Calculated properties

ZnMgSiO4 (Cmc21, #36) / rigid-ion Morse (force field) / maximum zone-centre vibrational frequency of the computational cell: 878.4 cm⁻¹
WS3 (P4/ncc, #130) / PET-MAD-S 1.6 (machine-learned potential) (remark: doubtful: it relaxed to a cell whose proportions differ from the given one's by over 8%) / maximum zone-centre vibrational frequency of the computational cell: 538.7 cm⁻¹
Sn2Pd (Fm-3m, #225) / r2SCAN / maximum zone-centre vibrational frequency of the computational cell: 162.0 cm⁻¹
Mn3HgTe4 (P1), +3% uniaxial strain along [010], other dimensions held / PBEsol / maximum zone-centre vibrational frequency of the computational cell: 194.4 cm⁻¹ / maximum local spin moment: 4.236 Bohr magnetons / strain-induced change in total energy: 5.741 meV per atom / axial stress under uniaxial loading (tensile positive): 2.009 GPa
MgCsRbBrCl3 (I4mm, #107) / r2SCAN / maximum zone-centre vibrational frequency of the computational cell: 250.8 cm⁻¹ / ΔE_mix vs. I4mm RbCsMgCl4 and I4mm RbCsMgBr4: -9.991 meV per atom
Mg2Ge4Te3Se3 (Cm) / PET-OMAD-S (machine-learned potential) / maximum zone-centre vibrational frequency of the computational cell: 242.6 cm⁻¹
SnCaK2GeS4 (Cm, #8) / SevenNet-0+D3(BJ) (machine-learned potential) / maximum zone-centre vibrational frequency of the computational cell: 292.3 cm⁻¹
ZnMnHg2S2Se2 (P1, #1), +1.5% biaxial strain parallel to (001) / r2SCAN / maximum zone-centre vibrational frequency of the computational cell: 276.6 cm⁻¹ / maximum local spin moment: 4.380 Bohr magnetons / strain-induced change in total energy: 3.106 meV per atom / average in-plane normal stress (+ tensile, − compressive): 1.332 GPa
AgAuCuPSe4 (I-4) / PBEsol / maximum zone-centre vibrational frequency of the computational cell: 340.5 cm⁻¹
Co3W (I4/mmm, #139) / r2SCAN (remark: doubtful) / maximum zone-centre vibrational frequency of the computational cell: 283.5 cm⁻¹
Zr2ZnN (C2/m) / PET-OMat-S (machine-learned potential) / maximum zone-centre vibrational frequency of the computational cell: 507.1 cm⁻¹
Ti6Mo2CuNi3 (I4mm) / PET-OMat-S (machine-learned potential) / maximum zone-centre vibrational frequency of the computational cell: 283.5 cm⁻¹
Au2Ca3SrSb2 (P-4m2, #115) / LDA / maximum zone-centre vibrational frequency of the computational cell: 222.5 cm⁻¹ / ΔE_mix vs. Fm-3m Sr2AuSb and Fm-3m Ca2AuSb: 9.575 meV per atom
GaIn3N2Sb2 (Cm, #8) / r2SCAN (remark: doubtful: differences from other cells or methods may come from unequal k-meshes, smearings or other settings) / maximum zone-centre vibrational frequency of the computational cell: 516.4 cm⁻¹
VMgO2 (C2/m, #12), +2% strain along [100], no Poisson relaxation / HSE06 / maximum zone-centre vibrational frequency of the computational cell: 561.7 cm⁻¹ / maximum local spin moment: 2.369 Bohr magnetons / strain-induced change in total energy: 3.527 meV per atom / axial stress under uniaxial loading (tensile positive): 5.792 GPa
cubic ZnRbF3 / PBEsol / maximum zone-centre vibrational frequency of the computational cell: 486.9 cm⁻¹